Ag3NbO4 in C2/c was studied in r²SCAN, where its elastic constant (C11) equals 49.9 GPa, its elastic constant (C12) equals 52.9 GPa, its elastic constant (C13) equals 55.2 GPa, its elastic constant (C22) equals 87.2 GPa, its elastic constant (C23) equals 73.9 GPa and its elastic constant (C33) equals 118 GPa.

triclinic C10H12ClN3O in P-1, triclinic was studied in r2SCAN+rVV10, where its elastic constant (C45) equals 3.3 GPa, its elastic constant (C46) equals -1.2 GPa and its elastic constant (C56) equals -0.4 GPa.

Within r2SCAN+U, triclinic LiMnO(AsO4) in P-1, triclinic is found to have an elastic constant (C24) of 16.4 GPa, an elastic constant (C25) of 1.6 GPa, an elastic constant (C26) of -43.1 GPa, an elastic constant (C34) of -21.0 GPa, an elastic constant (C35) of -3.7 GPa and an elastic constant (C36) of -11.7 GPa.

Within r²SCAN, UMn5P3 in Pnma is found to have an elastic constant (C44) of 89.6 GPa, an elastic constant (C55) of 82.9 GPa and an elastic constant (C66) of 103 GPa.

monoclinic V2Pd5Pt5 intermetallic in C2/m, monoclinic was studied in r²SCAN, where its elastic constant (C44) equals 111 GPa, its elastic constant (C55) equals 105 GPa, its elastic constant (C66) equals 118 GPa, its elastic constant (C15) equals 2.7 GPa, its elastic constant (C25) equals 4.1 GPa and its elastic constant (C35) equals 0.1 GPa.

InAlS2 in C2/m was studied in r2SCAN+rVV10, where its elastic constant (C46) equals -0.9 GPa.

Within r²SCAN, tetragonal MgTiAu4 intermetallic in P4/mmm, tetragonal is found to have an elastic constant (C11) of 146 GPa, an elastic constant (C12) of 128 GPa, an elastic constant (C13) of 107 GPa, an elastic constant (C33) of 213 GPa, an elastic constant (C44) of 57.9 GPa and an elastic constant (C66) of 83.6 GPa.

Within r²SCAN, orthorhombic ordered Ga0.75Al0.25 in Cmmm, orthorhombic (remark: elastically unstable) is found to have an elastic constant (C11) of 71.7 GPa, an elastic constant (C12) of 62.1 GPa, an elastic constant (C13) of 61.1 GPa, an elastic constant (C22) of 70.3 GPa, an elastic constant (C23) of 62.8 GPa and an elastic constant (C33) of 70.8 GPa.

Within r²SCAN, monoclinic Y4NSe2S in P2/m, monoclinic is found to have an elastic constant (C11) of 176 GPa, an elastic constant (C12) of 47.5 GPa, an elastic constant (C13) of 63.8 GPa, an elastic constant (C22) of 184 GPa, an elastic constant (C23) of 63.2 GPa and an elastic constant (C33) of 169 GPa.

Within r²SCAN, tetragonal Y4Sn2C (yttrium tin carbide) in I4/mmm, tetragonal is found to have an elastic constant (C11) of 162 GPa, an elastic constant (C12) of 23.0 GPa, an elastic constant (C13) of 31.5 GPa, an elastic constant (C33) of 152 GPa, an elastic constant (C44) of 32.6 GPa and an elastic constant (C66) of 52.4 GPa.

triclinic CrZrO4 (chromium zirconium oxide) in P1, triclinic was studied in r2SCAN+U, where its elastic constant (C11) equals 284 GPa, its elastic constant (C12) equals 156 GPa, its elastic constant (C13) equals 164 GPa, its elastic constant (C22) equals 322 GPa, its elastic constant (C23) equals 148 GPa and its elastic constant (C33) equals 315 GPa.

tetragonal HfTi2Pd4Sb4 (hafnium titanium palladium antimonide) in I-42m, tetragonal was studied in r²SCAN, where its elastic constant (C11) equals 157 GPa, its elastic constant (C12) equals 97.7 GPa, its elastic constant (C13) equals 95.6 GPa, its elastic constant (C33) equals 152 GPa, its elastic constant (C44) equals 50.3 GPa and its elastic constant (C66) equals 57.0 GPa.

orthorhombic Y2Zn3In3 intermetallic in Pmmm, orthorhombic was studied in r²SCAN, where its elastic constant (C44) equals 55.7 GPa, its elastic constant (C55) equals 50.6 GPa and its elastic constant (C66) equals 49.5 GPa.

Within r2SCAN+rVV10, monoclinic In4(P2S6)3 in P21/c, monoclinic is found to have an elastic constant (C46) of -8.5 GPa.

Ta2VF12 in P-1 was studied in r2SCAN+U+rVV10, where its elastic constant (C45) equals 0.4 GPa, its elastic constant (C46) equals -0.3 GPa and its elastic constant (C56) equals -5.9 GPa.

tetragonal Ca2TiPt4Ga3 intermetallic in P-4m2, tetragonal was studied in r²SCAN, where its elastic constant (C11) equals 142 GPa, its elastic constant (C12) equals 105 GPa, its elastic constant (C13) equals 102 GPa, its elastic constant (C33) equals 195 GPa, its elastic constant (C44) equals 44.8 GPa and its elastic constant (C66) equals 58.8 GPa.

triclinic C7H8ClNO6 in P-1, triclinic was studied in r2SCAN+rVV10, where its elastic constant (C44) equals 4.4 GPa, its elastic constant (C55) equals 7.2 GPa, its elastic constant (C66) equals 17.1 GPa, its elastic constant (C14) equals 0.5 GPa, its elastic constant (C15) equals -4.4 GPa and its elastic constant (C16) equals 10.4 GPa.

Within r2SCAN+rVV10, monoclinic Sr2SnGeN in P21/m, monoclinic is found to have an elastic constant (C46) of 5.0 GPa.

Within r²SCAN, Gd3Bi2O8 in Cm is found to have an elastic constant (C46) of -25.7 GPa.

tetragonal CdZnGe2P4 in I-4, tetragonal was studied in r²SCAN, where its elastic constant (C16) equals 0.0 GPa.

triclinic CsGeTaS5 in P-1, triclinic was studied in r2SCAN+rVV10, where its elastic constant (C24) equals -6.7 GPa, its elastic constant (C25) equals 1.0 GPa, its elastic constant (C26) equals -0.9 GPa, its elastic constant (C34) equals -19.8 GPa, its elastic constant (C35) equals 0.5 GPa and its elastic constant (C36) equals -1.7 GPa.

Within r²SCAN, CoUS3 in Pnma is found to have an elastic constant (C44) of 40.8 GPa, an elastic constant (C55) of 56.0 GPa and an elastic constant (C66) of 55.6 GPa.

Within r²SCAN, orthorhombic Pt3Zn5 intermetallic in Cmmm, orthorhombic is found to have an elastic constant (C11) of 233 GPa, an elastic constant (C12) of 145 GPa, an elastic constant (C13) of 143 GPa, an elastic constant (C22) of 229 GPa, an elastic constant (C23) of 128 GPa and an elastic constant (C33) of 235 GPa.

Within r2SCAN+rVV10, rhombohedral aluminium arsenite in R-3, rhombohedral is found to have an elastic constant (C15) of -3.5 GPa.

SrSnO3 in Cmcm was studied in r²SCAN, where its elastic constant (C11) equals 330 GPa, its elastic constant (C12) equals 62.8 GPa, its elastic constant (C13) equals 52.2 GPa, its elastic constant (C22) equals 209 GPa, its elastic constant (C23) equals 118 GPa and its elastic constant (C33) equals 294 GPa.

orthorhombic Sc4InSnN (scandium indium tin nitride) in Cmcm, orthorhombic was studied in r²SCAN, where its elastic constant (C44) equals 26.7 GPa, its elastic constant (C55) equals 67.9 GPa and its elastic constant (C66) equals 27.3 GPa.

Within r²SCAN, orthorhombic Y2RhIrZn intermetallic in Imm2, orthorhombic is found to have an elastic constant (C44) of 22.4 GPa, an elastic constant (C55) of 45.7 GPa and an elastic constant (C66) of 40.2 GPa.

tetragonal Hf3NbZn12 intermetallic in P4/mmm, tetragonal was studied in r²SCAN, where its elastic constant (C11) equals 145 GPa, its elastic constant (C12) equals 111 GPa, its elastic constant (C13) equals 101 GPa, its elastic constant (C33) equals 148 GPa, its elastic constant (C44) equals 84.7 GPa and its elastic constant (C66) equals 87.3 GPa.

Within r²SCAN, monoclinic MoPd6Pt2 intermetallic in C2/m, monoclinic is found to have an elastic constant (C46) of 0.9 GPa.

Within r²SCAN, tetragonal MgZr4Ru5 intermetallic in P4/mmm, tetragonal is found to have an elastic constant (C11) of 335 GPa, an elastic constant (C12) of 101 GPa, an elastic constant (C13) of 91.7 GPa, an elastic constant (C33) of 306 GPa, an elastic constant (C44) of 62.4 GPa and an elastic constant (C66) of 76.5 GPa.

Within r2SCAN+U, orthorhombic Rb2CrF5 (rubidium chromium fluoride) in Pnma, orthorhombic is found to have an elastic constant (C44) of 23.3 GPa, an elastic constant (C55) of 21.4 GPa and an elastic constant (C66) of 21.8 GPa.

Within r2SCAN+rVV10, triclinic C22H30O4S2Si2 in P-1, triclinic is found to have an elastic constant (C24) of 1.2 GPa, an elastic constant (C25) of -2.3 GPa, an elastic constant (C26) of -7.6 GPa, an elastic constant (C34) of 0.5 GPa, an elastic constant (C35) of 1.1 GPa and an elastic constant (C36) of -1.2 GPa.